Hf2Nb2Zn in I4/mmm, (110) face, 4.7 Å film / HSEsol (remark: doubtful) / electron work function: 4.44 eV
Ti3Nb2C2N3 in I4/mmm, (001) surface, 10.8 Å film / HSE12s (remark: doubtful) / electron work function: 3.88 eV
YAl in Cmcm, (001) surface, 6.6 Å film / hybrid DFT (HSE06) / electron work function: 3.46 eV
GaGe2Sb in I-42d, (110) face, 10.4 Å film / r2SCAN+SOC / electron work function: 4.50 eV
RuCo4Ni in Amm2, (010) face, 6.3 Å film / hybrid DFT (HSE06) (remark: doubtful) / electron work function: 4.30 eV
VCuAl, (001) film, about 8 Å thick, with Au for the outermost Cu / DFT (PBEsol) / electron work function: 4.99 eV
PdNi5 in P-62m, (10-10) face, 7.5 Å film / DFT-LDA / electron work function: 4.46 eV
CaZn2AlSi in I-4m2, (100) surface, 8.0 Å film / DFT (PBEsol) / electron work function: 4.03 eV
Mg3PdGa2Al3 in P-62m, (10-10) face, 5.9 Å film / rev-vdW-DF2 / electron work function: 4.09 eV
Sc3HfCu2 in P4mm, (110) surface, 4.5 Å film / DFT (r2SCAN) (remark: doubtful) / electron work function: 3.41 eV
Pd5Zn6 in C2/m, (110) face, 10.5 Å film / r2SCAN+D3(BJ) / electron work function: 4.19 eV
IrRhCoCu in P3m1, (11-20) face, 6.6 Å film / optB88-vdW / electron work function: 4.49 eV
Mg5Zn4 in I4/mmm, (100) surface, 4.4 Å film / DFT-LDA / electron work function: 3.70 eV
Zr3Co2PdAl3 in P-62m, (10-10) face, 18.0 Å film / r2SCAN+rVV10 / electron work function: 3.90 eV
AuIn in Cmcm, (001) surface, 12.8 Å film / hybrid DFT (HSE06) / electron work function: 4.33 eV
Ti2Ni2GeSi in Pmc21, (010) surface, 21.1 Å film / vdW-DF-cx / electron work function: 3.66 eV
Sc2RuZn2 in I4/mmm, (110) face, 9.1 Å film / HISS / electron work function: 4.09 eV
Fe3Co2Ni in P3m1, (11-20) face, 7.3 Å film / hybrid DFT (HSE06) (remark: not the ground state) / electron work function: 3.98 eV
RuPtP, slab cut parallel to the (110) plane, about 8 Å thick, with Au for the outermost Pt / DFT (PBEsol) / electron work function: 4.79 eV
Zr4NbC4, slab cut parallel to the (001) plane, about 9 Å thick (on the ordered crystal's own axes) / hybrid DFT (HSE06) (remark: doubtful: this k-mesh is coarse for a metal) / electron work function: 3.37 eV
Sr2Ag2In in C2/c, (010) face, 12.2 Å film / rev-vdW-DF2 / electron work function: 3.01 eV
Y2NiIn, slab cut parallel to the (110) plane, about 7 Å thick (on the ordered crystal's own axes), with Ga for the outermost In / rMS-RPBEl / electron work function: 3.06 eV
BaPtNiAl5 in Imm2, (100) surface, 8.2 Å film / hybrid DFT (HSE06) / electron work function: 3.76 eV
Nb4Pt in C2/m, (100) face, 6.6 Å film / SOGGA / electron work function: 3.56 eV